Task: estimate the ωB97M-V/SMD//B3LYP-D4 result for Ge–Si bond cleavage in Ge(SiH₃)₂(OH)-SiH₃ (SiGe cluster model) by OH⁻ and N(CH₃)₄⁺ in aqueous solution (explicit solvation by 3 extra waters, 1 molar etchant in preassociated form, associative channel) (remark: this method missed its lab check; no saddle was found, so a constrained structure stands in for it).
Answer: Eel(TS2, Ge–Si cleavage) − Eel(separated reactants) 20.5 kJ mol⁻¹

Task: estimate the PBEsol result for Ga-doped wurtzite Zn₀.₆₇Mg₀.₃₃O with Ga on 8.33% of cation sites and charge-compensating vacancies on 4.17% of cation sites (zero stress, one Zn₂₆Mg₁₆Ga₄O₄₈ special quasirandom structure (SQS)) (remark: not checked against measurements).
Answer: square of the thickness-mode electromechanical coupling factor kt 18.9 %

Q: What does r²SCAN on HSE06 geometries give for a La-site vacancy adjacent to a Si dopant on a La site in A-lanthanum sesquioxide (charge -1, spin 1/2, about C1 symmetry, nucleus: La with 7 O at 2.36 to 2.88 Å, 4.56 Å from the atom with the most spin) (remark: this charge is never the stable one; the isotropic part lacks core polarization)?
A: The isotropic hyperfine constant a_iso of ¹³⁹La is 28.0 MHz and the ¹³⁹La dipolar hyperfine term A_dip (A∥ = A_iso + 2A_dip) is 6.75 MHz.

Task: estimate the r²SCAN on r²SCAN+rVV10 geometries result for reacted F2 (split into 2 × F (on Hf)) on hydroxylated m-HfO₂(001) slab with 7.6 bridge-bonded OH per nm² of surface (adsorption density 0.95 nm⁻²) (remark: other products may be lower).
Answer: vacuum level (VL) shift due to the adsorbate, referenced to the adsorbate-free surface 0.24 eV

Task: estimate the DD-r²SCAN result for a Li interstitial defect adjacent to a C dopant on an O site in α-quartz silicon(IV) oxide (P3₂21) (N↑ − N↓ equivalent to 2 μB at q = +1 and 1 μB at q = 0, higher-lying local minimum at q = +1) (remark: the pair isn't bound at some charges; such values missed their lab check).
Answer: vertical luminescence energy for conduction-band electron capture, initial defect charge +1 5.38 eV, vertical photoionization energy for electron emission from charge state 0 8.50 eV, vertical PL energy, valence band hole captured by the defect at q = 0 2.08 eV and E_opt (vertical), hole photoionization to the valence band from charge +1 5.20 eV

Q: What does RPBE//rev-vdW-DF2 give for the reaction 3 Ni(s) + SiH(CH3)3(g) → Ni3Si(s) + 1/2 C(s) + 5/2 CH4(g) (remark: not checked against measurements)?
A: The electronic reaction energy ΔEr is -2.06 eV, the free energy change of the reaction at 200 °C, 1 bar of each gas is -2.81 eV, the free energy change of the reaction at 300 °C, 1 bar of each gas is -2.96 eV and the free energy change of the reaction at 400 °C, 1 bar of each gas is -3.11 eV.

Q: What does optB88-vdW//rev-vdW-DF2 give for Al(C2H5)2(EtCp) adsorbed on Al-terminated Ni2Al3(10-11) (remark: the same calculation in rev-vdW-DF2 missed its lab check on binding energies; an adsorbate's ring lies on the surface, and has nearly left its metal)?
A: The G_ads (harmonic), 10 Pa, 200 °C is -0.75 eV, the G_ads (harmonic), 10 Pa, 300 °C is -0.44 eV and the G_ads (harmonic), 10 Pa, 400 °C is -0.14 eV.

Q: What does ωB97M-V//r²SCAN+rVV10 give for the reaction Zr(C2H5)3* + F* + C2H6(g) → Zr(C2H5)4* + HF(g) at a top Zr atom (originally bonded to 6 F) on ZrF₄ in the amorphous phase (in-plane supercell area: 1.39 nm2) (remark: not checked against measurements; one site of one small amorphous model)?
A: The energy change on ligand uptake is 3.08 eV.

Q: What does optB86b-vdW on r²SCAN geometries give for beryllium impurity atoms dissolved in hexagonal hafnium metal (P6₃/mmc) (remark: the same calculation in r2SCAN missed its lab check on differences between solutes)?
A: The equilibrium vacancy-mechanism diffusion activation energy Q, measured from its lowest-energy site is 3.15 eV.

Q: What does PBEsol on r²SCAN geometries give for interstitial Hf in amorphous Ru₅₀Zr₅₀ (atom relaxed after insertion at the largest voids, unweighted mean over sites) (remark: not checked against measurements; a learned potential made the glass; other atoms move most in some hops)?
A: The E_sol at the TS of the minimum-barrier hop (vs. bulk Hf) is 1.04 eV.

Task: estimate the r2SCAN result for an In atom (bonded to 5 O; 3.24 Å from the defect) at interstitial H (charge +1; as a hydroxyl; nearest metals In at 2.4 Å, In at 2.6 Å, In at 2.7 Å, In at 2.9 Å and In at 3.0 Å) in amorphous In2O3 (remark: such values missed their lab check, which had only other elements; a learned potential made the glass).
Answer: C_Q (e²qQ/h) of ¹¹⁵In 198 MHz and ηQ 0.69

Task: estimate the RPBE on r²SCAN geometries result for Cr migration by the vacancy mechanism in NbSi2 (P6222) (on Nb's site, paired with a vacancy of Nb, rich limits set by the pure elements or spontaneous vacancies, ignoring other compounds) (remark: the same calculation in r2SCAN missed its lab check; an upper bound; diffusion in real samples may be far faster).
Answer: activation energy of diffusion with equilibrium vacancies, Nb-rich 8.04 eV and activation energy of diffusion with equilibrium vacancies, Si-rich 6.46 eV